Simulation summary

Within r2SCAN, oxygen at a substitutional site (O<sub>Ge</sub>) in Ge-I (charge -1, 1 unpaired electron, O relaxed off the site, like an interstitial beside a vacancy) is found to have an off-centre shift of oxygen relative to the lattice site of 1.06 Å.

An oxygen substitutional on nitrogen (O<sub>N</sub>) in β-Si<sub>3</sub>N<sub>4</sub> (2c (on the threefold axis) N site, charge -1) was studied in r2SCAN, where its off-centre shift of oxygen relative to the lattice site equals 0.21 Å.

An oxygen substitutional on arsenic (O<sub>As</sub>) in zinc-blende AlAs (charge +1, O relaxed off the site) was studied in r2SCAN, where its off-centre shift of oxygen relative to the lattice site equals 0.58 Å.

An oxygen substitutional on nitrogen (O<sub>N</sub>) in wurtzite AlN (P6<sub>3</sub>mc) (charge +1) was studied in r2SCAN, where its off-centre shift of oxygen relative to the lattice site equals 0.02 Å.